DFT results

The reaction O-H* + Hf(OMe)4 → O-Hf(OMe)3* + MeOH (first ligand exchange) on hydroxylated α-Al2O3(0001), with 15.3 bridging OH per nm² (1.37 nm² cell) was studied in ωB97M-V//r2SCAN+rVV10 (remark: r2SCAN+rVV10 missed its lab check on barriers), where its E_a from the adsorbed state equals 0.36 eV, its apparent activation energy (TS relative to the separated reactants) equals -1.62 eV, its activation energy of the reverse reaction starting from the adsorbed products equals 0.73 eV and its ΔE‡_overall, largest rise from any state to a subsequent one, desorption step included equals 0.76 eV.
Within rev-vdW-DF2//r2SCAN+rVV10, the reaction Ge (second layer) + Si (top layer) → Ge (top layer) + Si (second layer) (direct exchange between the top two layers; the two bonded atoms swap places directly, with no adatom or vacancy to help) on biaxially strained (−1.5%) clean Si(001)-(2×1) (periodic surface cell, 2.29 nm²) (remark: not checked against measurements; a bare dimer is flat rather than buckled in some state; its electronic state is in doubt) is found to have an energy barrier of 1.24 eV and a ΔE‡_rev of 1.46 eV.
The reaction Ga(CH3)3(g) + H* → Ga(CH3)2* + CH4(g) (exchange with a surface group; the molecule's C atom bonds to the surface group's H atom, and the rest of the molecule stays on the surface) at a surface Al atom on H-covered AlN(0001) (H on three top atoms in four, 1.00 nm² cell) was studied in rev-vdW-DF2//r2SCAN+rVV10 (remark: not checked against measurements; other bonds change too), where its barrier height with respect to the start of the path equals 2.87 eV and its apparent activation energy (TS relative to the separated reactants) equals 1.10 eV.
Within rev-vdW-DF2//r2SCAN+rVV10, the reaction MoCl5 → MoCl4* + Cl* at a full inhibitor layer of acetic acid (bound by AcOH → C2H3O2* + ½ H2; 7.2 per nm²), less one molecule per cell, on clean Pt(111) (simulation cell cross-section 1.67 nm²) (remark: not checked against measurements; the adsorbed precursor is ionized, so this holds only at about one per cell; the inhibitors move aside, over an unknown barrier) is found to have an activation barrier relative to the adsorbed state of 1.72 eV.
Within RPBE//r2SCAN+rVV10, the etch step *WOF + *F → WOF2(g) (the W is an adatom, and takes F from the terrace) on W(110) with 3.5 F per nm² on its terrace (1.13 nm² cell) (remark: not checked against measurements) is found to have a reaction barrier of 0.50 eV and an E_a,rev (from the adsorbed products) of 0.08 eV.
Within RPBE//r2SCAN+rVV10, the reaction Hf-N-H* + AlMe3 → Hf-N-AlMe2* + CH4 (next cycle's ligand exchange; following N-H* + HfCl4 → N-HfCl3* + HCl and then N-HfCl3* + NH3 → N-HfCl2(NH2)* + HCl and then N-HfCl2(NH2)* + NH3 → N-HfCl(NH2)2* + HCl and then N-HfCl(NH2)2* + NH3 → N-Hf(NH2)3* + HCl; the grafted Hf is bonded to one N and two NH2 of the surface) on NH2/NH-terminated β-Si3N4(0001) (6.0 NH2 nm⁻², 6.0 NH nm⁻²) (periodic surface cell, 1.50 nm²) (remark: r2SCAN+rVV10 missed its lab check on barriers) is found to have an E_a from the adsorbed state of 1.28 eV, an apparent activation energy (TS relative to the separated reactants) of 0.46 eV and an activation energy of the reverse reaction starting from the adsorbed products of 2.19 eV.
Within RPBE//r2SCAN+rVV10, the reaction O-H* + Ti(OiPr)4 → O-Ti(OiPr)3* + iPrOH (first ligand exchange) on hydroxylated (-111) surface of monoclinic HfO2, bearing 2.3 terminal and 2.3 bridging OH groups per square nanometre (periodic surface cell, 1.31 nm²) (remark: r2SCAN+rVV10 missed its lab check on barriers) is found to have an E_a from the adsorbed state of 0.70 eV, an apparent activation energy (TS relative to the separated reactants) of 1.11 eV and an activation energy of the reverse reaction starting from the adsorbed products of 0.17 eV.
The reaction N-H* + Si2Cl6 → N-Si(SiCl3)Cl2* + HCl (first ligand exchange; SiCl3 = trichlorosilyl) on (101) face of low cristobalite (SiO2) carrying 4.9 NH2 per nm² (periodic surface cell, 1.63 nm²) was studied in HSE06-D3(BJ)//r2SCAN+rVV10 (remark: r2SCAN+rVV10 missed its lab check on barriers; a higher saddle may lie on the way; the surface is metastable, as it has a lower form), where its E_a from the adsorbed state equals 0.42 eV, its apparent activation energy (TS relative to the separated reactants) equals -0.64 eV, its activation energy of the reverse reaction starting from the adsorbed products equals 0.27 eV and its ΔE‡_overall, largest rise from any state to a subsequent one, desorption step included equals 0.68 eV.
The reaction F* + BF2* → BF3 (ligand's removal by a reducing agent's fragment; following BF3 → BF2* + F*; the grafted B is bonded to two Mo of the surface) on bare Mo(110) (1.12 nm² cell) was studied in RPBE//r2SCAN+rVV10 (remark: not checked against measurements), where its energy barrier equals 0.37 eV and its activation energy of the reverse reaction starting from the adsorbed products equals 0.39 eV.
The reaction O-H* + (O)2GaEt* → (O)3Ga* + C2H6 (later ligand exchange; following O-H* + GaEt3 → O-GaEt2* + C2H6 and then O-H* + O-GaEt2* → (O)2GaEt* + C2H6; the grafted Ga is bonded to two O and two OH of the surface) on β-phase Ga2O3(010) surface after hydroxylation, with areal densities of 5.8 nm⁻² for terminal OH and 5.8 nm⁻² for bridging OH (periodic surface cell, 1.37 nm²) was studied in rev-vdW-DF2//r2SCAN+rVV10 (remark: r2SCAN+rVV10 missed its lab check on barriers), where its energy barrier equals 1.53 eV and its activation energy of the reverse reaction starting from the adsorbed products equals 1.31 eV.
Within RPBE//r2SCAN+rVV10, the reaction SnH4(g) + H* → SnH3* + H2(g) (exchange with a surface group; the molecule's Sn atom gives one of its own H atoms to the leaving group, and takes the surface's) at a surface Si atom on Si(001)-(2×1)-H surface (periodic surface cell, 2.36 nm²) (remark: not checked against measurements) is found to have an E_a from the adsorbed state of 1.88 eV, an apparent activation energy (TS relative to the separated reactants) of 2.10 eV, an activation energy of the reverse reaction starting from the adsorbed products of 2.32 eV and a ΔE‡_overall, largest rise from any state to a subsequent one, desorption step included of 2.10 eV.
The reaction N-H* + SiMe3(NMe2) → N-SiMe3* + HNMe2 (first ligand exchange) on NH2/H-terminated GaN(10-10), with one NH2 per surface Ga and one H per surface N (periodic surface cell, 0.99 nm²) was studied in HSE06-D3(BJ)//r2SCAN+rVV10 (remark: r2SCAN+rVV10 missed its lab check on barriers), where its E_a from the adsorbed state equals 1.83 eV, its apparent activation energy (TS relative to the separated reactants) equals 1.17 eV, its activation energy of the reverse reaction starting from the adsorbed products equals 1.97 eV and its ΔE‡_overall, largest rise from any state to a subsequent one, desorption step included equals 1.83 eV.
The reaction SiH2Cl* → SiH2* + Cl* (further dissociation; following SiH2Cl2 → SiH2Cl* + Cl*; the grafted Si is bonded to three Rh of the surface) on clean Rh(111) (periodic surface cell, 0.99 nm²) was studied in RPBE//r2SCAN+rVV10 (remark: not checked against measurements; its electronic state is in doubt; r2SCAN+rVV10's magnetism here may be an artefact), where its barrier height with respect to the start of the path equals 0.12 eV and its ΔE‡_rev equals 0.38 eV.
Within r2SCAN+rVV10, the reaction [C4H9S]* + Zr(NMe2)4 → NMe2* + [C4H9S]Zr(NMe2)3 (Zr(NMe2)4 = tetrakis(dimethylamido)zirconium) at a full inhibitor layer of butanethiol (bound by BuSH → C4H9S* + ½ H2; 5.6 per nm²), less one molecule per cell, on bare (100) face of TiN (simulation cell cross-section 1.78 nm²) (remark: not checked against measurements; a higher saddle may lie on the way; from a constrained structure, not a true saddle; its electronic state is in doubt; the reference layer relaxed to a lower form) is found to have an activation barrier relative to the adsorbed state of 3.09 eV.
Within r2SCAN+rVV10, the ligand transfer F* + TiCl4 → Cl* + TiFCl3, which hands Cl to a top Zn atom (originally bonded to 5 F) on (110) facet of ZnF2 (1.65 nm^2 surface supercell) (remark: this method missed its lab check on barriers; a lower path may exist; the saddle may be that of another motion) is found to have a barrier height above an intermediate of 1.25 eV, an energy of the transition state relative to the isolated reactants of -0.99 eV, an E_a,reverse relative to an intermediate of 1.04 eV and a max_(i<j) (E_j − E_i) along the reaction path, including desorption of 1.82 eV.
The reaction N2H4 → NH2* + NH2* (dissociative adsorption) on bare Ru(0001) (1.01 nm² cell) was studied in rev-vdW-DF2//r2SCAN+rVV10 (remark: r2SCAN+rVV10 missed its lab check on barriers), where its E_a from the adsorbed state equals 0.31 eV, its apparent activation energy (TS relative to the separated reactants) equals -1.40 eV and its ΔE‡_rev equals 1.91 eV.